adsorbed CH₃C(C)(O)O on Ir(100) by rev-vdW-DF2 => shortest bond from adsorbate C to surface Ir 1.93 Å, shortest bond from adsorbate O to surface Ir 1.97 Å, longest C-C bond length within the adsorbate 1.55 Å, C-H bond length within the adsorbate 1.10 Å, C-O bond length within the adsorbate 1.41 Å